Simulation summary

hexagonal Mn5Co (P-62m), +1.5% [0001]/[11-20] shear strain by r²SCAN -> density of states within about 0.2 eV of the Fermi level 1.204 states/eV per atom, energy relative to the unstrained cell 1.085 meV/atom, shear stress 2.165 GPa
orthorhombic HfZr6In (Amm2) by HSE -> volume 22.9 Å³/atom
Ni2B (Immm), at 4 GPa by r²SCAN -> density of states within about 0.4 eV of the Fermi level 0.398 states/eV per atom
tetragonal MnFe3Ni12 (P4/mmm), uniaxially strained by +0.5% along [110] by GGA-PBEsol -> magnetic moment 1.21 μB/atom
hexagonal Ta3Hf3GeSi2 (P-62m) by PET-OMat-S (machine-learned potential) -> lowest optical phonon at the zone centre (negative if imaginary) 59.86 cm⁻¹
orthorhombic Ta3VIr2 (Fmm2), in the Ta3VCo2 lattice by HSE -> density of states within about 0.2 eV of the Fermi level 0.424 states/eV per atom
tetragonal Cs2AgGeBr5Cl (I4mm) by GGA-PBEsol -> elastic constant C33 51.38 GPa, elastic constant C44 12.70 GPa, Poisson's ratio (Hill average) 0.308, longitudinal speed of sound in a polycrystal 3.194 km/s, transverse speed of sound in a polycrystal 1.683 km/s, elastic Debye temperature 179.7 K
tetragonal AgCuAl2S4 (I-42m) by HSE -> calculated smallest direct gap 2.638 eV, hole mass (harmonic mean over directions) 0.650 m_e
monoclinic Cu3AsS3Se (Cm), biaxially strained by -1.5% in the (010) plane by LDA -> calculated band gap 0.00 eV
hexagonal V2PtPdGa2 (P-6m2) by r²SCAN (remark: not the ground state; doubtful) -> formation energy -0.43 eV/atom
KLiNb2S6 (R3) by GGA-PBEsol -> volume 25.1 Å³/atom
monoclinic Ca3MgO12 (C2) by HSE -> calculated smallest direct gap 4.737 eV, median energy of the optical transitions 12.40 eV
YCu3P2 (P-3m1) by HSE -> formation energy -0.70 eV/atom
tetragonal zirconium germanate (P4/nbm), biaxially strained by +1% in the (001) plane by HSE -> lattice constant a 5.170 Å, lattice constant c 4.663 Å, density 6.072 g/cm³, mean distance to the nearest neighbour 1.853 Å, shortest distance from Zr to its first shell of neighbours 2.215 Å, longest distance from Zr to its first shell of neighbours 2.215 Å
monoclinic As2SSe2 (C2/m), at 1 GPa by LDA+SOC -> electron effective mass 0.13 m_e
rhombohedral K3AuS2 (R32) by MACE-MPA-0 (machine-learned potential) (remark: doubtful: the cell is unstable against strain in DFT) -> elastic constant C11 16.13 GPa, elastic constant C12 14.04 GPa, elastic constant C13 10.73 GPa, elastic constant C33 24.76 GPa, elastic constant C44 -5.80 GPa